Computed values

crystal  theory  remark  result
orthorhombic NiSi(011) on top of cubic CdF₂(111)  r2SCAN+rVV10  this method failed a lab check: work of separation  work of separation 1.03 J/m²
rhombohedral Al₂O₃(0001) on cubic InSb(111)A  r2SCAN+rVV10 with HSE06 band edges  -  valence offset (film less substrate) -2.55 eV; conduction offset (film less substrate) 5.56 eV